Computed values

We ran DFT (r2SCAN) on Li$_2$PaNpN$_4$ (space group I$\bar{4}$m2) and found that its m$_h$* (ab plane) is 3.0 m0 and its hole effective mass along [001] is 3.4 m0.
When Mg$_2$Au$_3$Al (space group Cmmm) is calculated with DFT (r2SCAN), the elastic shear modulus is 33.3 GPa, the Young's modulus of elasticity is 90.2 GPa, the negative ratio of transverse to axial strain is 0.35, the ρ$_{calc}$ is 10.8 g cm⁻³, the bulk modulus B is 103 GPa and the A$_U$ is 2.2.
We ran DFT (r2SCAN) on TiFe4Ni15 (space group P4/mmm) and found that its plasma energy is 3.82 eV, its Fermi-surface rms average of v$_F$ is 3.20 ×10⁵ m/s, its resistivity–mean free path product (ρλ) is 14.9 ×10⁻¹⁶ Ω m², its lowest Drude plasma frequency is 2.86 eV, its Drude plasma energy (maximum over directions) is 4.22 eV and its resistivity–mean free path product along the best axis is 12.3 ×10⁻¹⁶ Ω m².
When K$_3$Ba$_2$TcO$_6$ (space group C2/m) is calculated with r2SCAN shifted to the HSE06 gap, the static refractive index n(0) is 2.01, the high-frequency dielectric constant is 4.03, the refractive index at 589 nm is 1.75, the birefringence Δn at long wavelengths is 0.240, the birefringence (λ = 589 nm) is 0.705 and the threshold energy for direct absorption of 1 per micrometer is 1.79 eV.
We ran DFT (r2SCAN) on Zr$_5$Hg$_3$ (space group P4/mmm) and found that its plasma energy is 3.69 eV, its Fermi-surface rms average of v$_F$ is 3.61 ×10⁵ m/s, its resistivity–mean free path product (ρλ) is 14.3 ×10⁻¹⁶ Ω m², its lowest Drude plasma frequency is 2.52 eV, its Drude plasma energy (maximum over directions) is 4.15 eV and its resistivity–mean free path product along the best axis is 10.9 ×10⁻¹⁶ Ω m².
We ran DFT (r2SCAN) on CsNbV$_2$O$_8$ (space group P2$_1$/m) and found that its V/N is 17.1 Å^3/atom.
When Pt$_9$In$_2$Ga (space group P4/mmm) is calculated with DFT (r2SCAN), the average interband contribution to Im(ε) in the 800–2500 nm range is 26.
When LaAl$_3$AmO$_7$ (space group P2$_1$) is calculated with DFT (r2SCAN), the effective mass of electrons is 0.58 m0.
We ran DFT (r2SCAN) on CrV$_2$Te$_3$Se (space group Cm) and found that its ρλ product along the least favorable axis is 359 ×10⁻¹⁶ Ω m² and its transport spin polarization is 78 %.
We ran DFT (r2SCAN) on NiCr11S16 (space group C2/m) and found that its volume magnetization μ$_{0M}$ is 0.25 T and its degree of spin polarisation at the Fermi energy is 100 %.
When AgBiSn$_2$S$_4$ (space group P2/m) is calculated with DFT (r2SCAN) (remark: metallic, and in good metals electrons carry most of the heat), the ratio of bulk to shear moduli (K/G) is 2.54, the longitudinal speed of sound is 4.00 km s⁻¹, the transverse elastic wave velocity v$_t$ is 2.03 km s⁻¹, the mean sound velocity v$_m$ is 2.28 km s⁻¹, the Debye temperature (Θ$_D$) is 237 K and the κ$_{min}$ is 0.55 W/m·K.
We ran DFT (r2SCAN) on Ba$_5$SrPd (space group Immm) and found that its volume magnetization μ$_{0M}$ is 0.00 T and its degree of spin polarisation at the Fermi energy is 37 %.
We ran DFT (r2SCAN) on Ta$_9$VO$_{25}$ (space group I$\bar{4}$) and found that its ratio of bulk to shear moduli (K/G) is 2.24, its longitudinal speed of sound is 6.38 km s⁻¹, its transverse elastic wave velocity v$_t$ is 3.37 km s⁻¹, its mean sound velocity v$_m$ is 3.77 km s⁻¹, its Debye temperature (Θ$_D$) is 471 K and its κ$_{min}$ is 1.3 W/m·K.
When D03-ordered CrFe$_3$ is calculated with DFT (r2SCAN), the CIE L* is 80, the CIELAB a* is 2, the b* (CIELAB color) is 2 and the C*$_{ab}$ is 3.
We ran r2SCAN+U on CaMn$_4$O$_8$ (space group R$\bar{3}$m) and found that its Ca 3d projected DOS at the Fermi level (states/eV per Ca atom) is 0.032, its Mn 3d projected DOS at the Fermi level (states/eV per Mn atom) is 0.31 and its O 2p projected DOS at the Fermi level (states/eV per O atom) is 0.11.
When V$_2$Rh$_2$Au (space group P4/mbm) is calculated with DFT (r2SCAN), the maximum spin moment within an atomic sphere is 0.96 μB and the stabilization energy of the best altermagnetic state over the best competing magnetic state is -9.3 meV per magnetic atom.
We ran DFT (r2SCAN) on MgB (space group R$\bar{3}$m) and found that its elastic shear modulus is 64.6 GPa, its Young's modulus of elasticity is 158 GPa, its negative ratio of transverse to axial strain is 0.22, its ρ$_{calc}$ is 2.31 g cm⁻³, its bulk modulus B is 92.3 GPa and its A$_U$ is 4.0.
We ran r2SCAN+rVV10 shifted to the HSE06 gap on K3TlI4 (space group I4/mmm) and found that its static refractive index n(0) is 1.90, its high-frequency dielectric constant is 3.61, its refractive index at 589 nm is 1.98, its birefringence Δn at long wavelengths is 0.031, its birefringence (λ = 589 nm) is 0.050 and its constringence is 15.
When Sc$_2$HfZrN$_4$ (space group P2/m) is calculated with DFT (r2SCAN), the bulk modulus K is 240 GPa.
When Li$_2$Sn(OH)$_6$·2H$_2$O (space group P2$_1$/c) is calculated with DFT (r2SCAN), the electron occupation of the 1s subshell per hydrogen atom is 0.3 and the normalized first moment of the occupied H 1s projected density of states about the VBM is -5.38 eV.
We ran r2SCAN+rVV10 on KNa5Se3 (space group Cmcm) and found that its first-neighbor distance r(Na–Se) is 2.82 angstrom, its distance between nearest sodium atoms is 2.91 angstrom and its first-neighbor distance r(K–Se) is 3.46 angstrom.
We ran DFT (r2SCAN) on the sodium rhodium fluoride NaRhF₆ (space group C2/m) and found that its E$_f$ is -2.00 eV per atom.
We ran r2SCAN+rVV10 on K$_2$NpGeS$_4$ (space group P2/m) and found that its Np spin moment magnitude (with SOC) is 2.79 μB.
We ran DFT (r2SCAN) on La2RuC4 (space group Ibam) and found that its reflectance at 450 nm is 38 %, its reflectance at 550 nm is 43 %, its reflectance at 633 nm is 41 % and its reflectance at 650 nm is 41 %.